Calculated properties

We ran AM05 on a Hg-for-Ag substitution in LiAgAl2Se4 (I-42m) (1 in every 5 substituted) (remark: doubtful: it includes the strain energy of another functional's geometry) and found that its substitution energy is 1.19 eV. We ran r²SCAN on Rh substituting for Co in ScCoSn4 (Fmmm) (1 in 4) and found that its electronic density of states near the Fermi level (within about 0.4 eV) is 0.472 states/eV per atom. When Fe2Co7Si3 (Immm) is calculated with r²SCAN, the Hill-averaged Poisson ratio is 0.286, the longitudinal sound velocity vl (polycrystalline) is 7.104 km s⁻¹, the S-wave velocity of the polycrystalline material is 3.887 km s⁻¹ and the Debye temperature from elastic constants is 584.2 K. When an In-for-Pt substitution in MoPt2-type WPt2 (25% In substitution) is calculated with HSEsol, the electronic density of states near the Fermi level (within about 0.4 eV) is 0.458 states/eV per atom. We ran rev-vdW-DF2 on Hf2ZrTiSe8 (C2/m) and found that its E_form is -1.28 eV per atom. We ran GGA-PBEsol on a Ba-for-K substitution in KNa2CrO4 (I-42m) (1 in every 4 substituted) and found that its substitution energy is -1.57 eV. When Sb substituting for Ge (site 1 of 4) in Ge4Si5C3 (P3m1) (1 in 12) is calculated with LDA, the substitution energy is 1.02 eV. We ran GGA-PBEsol on a (110) film of CaLaCuGa (about 10 Å thick, with Sr for the outermost Ca) and found that its electronic density of states near the Fermi level (within about 0.2 eV) is 0.666 states/eV per atom. When an As-for-Si substitution (site 1 of 2) in CaLaAgSi3 (Fmmm) (1 in every 12 substituted) is calculated with optB88-vdW (remark: doubtful: it includes the strain energy of another functional's geometry), the substitution energy is -0.12 eV. We ran SevenNet-l3i5 (machine-learned potential) on a neutral Al antisite on the Sb site (next to 3 Al and 1 Ga) in GaAl4PSb4 (Cm) (30-atom supercell, elemental reference states) and found that its E_f is 1.42 eV. We ran HSE on Ti4VGa5 (P4/mmm) (remark: doubtful: it includes the strain energy of another functional's geometry) and found that its E_form is -0.48 eV per atom. When a neutral Co antisite on the Hf site in HfZrCoSi2 (C2/m) (30-atom supercell, elemental reference states) is calculated with r²SCAN, the E_f is 2.50 eV.